Computed values

Q: What does DFT-PBEsol give for InAl3N4 (space group P3m1)?
A: The formation energy is -1.06 eV/atom.

Q: What does PBE+D3(BJ) give for In$_2$GaN$_3$ (space group #156) (remark: doubtful: it includes the strain energy of another functional's geometry)?
A: The formation energy is -0.08 eV/atom.

Q: What does DFT (LDA) give for TiNbSi$_4$ (space group #11) (remark: doubtful: it includes the strain energy of another functional's geometry)?
A: The formation energy is -0.57 eV/atom.

Q: What does rev-vdW-DF2 give for BaCu2S2 (space group I4/mmm) (remark: doubtful: it includes the strain energy of another functional's geometry)?
A: The formation energy is -1.02 eV/atom.

Q: What does DFT-PBEsol give for ScCdInO4 (space group R3m) (remark: doubtful: it includes the strain energy of another functional's geometry)?
A: The formation energy is -2.12 eV/atom.

Task: estimate the MACE-MPA-0 (machine-learned potential) result for ordered Hf$_{0.5}$Zr$_{0.25}$Ti$_{0.25}$O$_2$ (space group #6).
Answer: formation energy -3.49 eV/atom

Task: estimate the DFT (LDA) result for chalcopyrite-type ZnGeP$_2$.
Answer: formation energy -0.23 eV/atom
Measurements on ZnGeP2 (I-42d) find a formation enthalpy of -96.7 kJ/mol, or -0.251 eV/atom.

Task: estimate the SevenNet-l3i5 (machine-learned potential) result for a nanosheet of ordered W$_{0.5}$Mo$_{0.5}$Te$_2$.
Answer: formation energy -0.21 eV/atom